According to r2SCAN, an O atom (bonded to 2 In and 2 Ga; 2.97 Å from the defect) at an O vacancy holding one H (charge -1; as H on metal; the missing O was bonded to 1 In, 1 Ga and 1 Zn; nearest metals Ga at 1.8 Å, Zn at 2.1 Å, In at 2.6 Å, Zn at 2.7 Å and Zn at 3.3 Å) in amorphous InGaZnO4 (remark: not checked against measurements; a learned potential made the glass; it may ionize in a larger cell; metals trap two of the electrons, and in HSE06 such forms are almost never as stable as charge +1; includes a lasting rearrangement of the glass; without the cell's charged background, about 0.2 eV higher per unit of positive charge; with the core hole its sign may differ) has an initial-state O 1s core-level binding energy shift relative to the O average in the defect-free film of 0.19 eV and an O 1s binding energy shift without final-state effects, relative to the same atom in the absence of the defect of -0.15 eV.